Computed values

* Rh12Ce4Si in Im-3m, point defect V_Ce^×, 34-atom cell: PBEsol near-Fermi-level density of states (DOS, window half-width ≈ 0.4 eV) 1.037 states/eV per atom
* Sn2AgPdBa in Cmme, point defect Co_Pd, 1 in 6: r²SCAN near-Fermi-level density of states (DOS, window half-width ≈ 0.4 eV) 0.522 states/eV per atom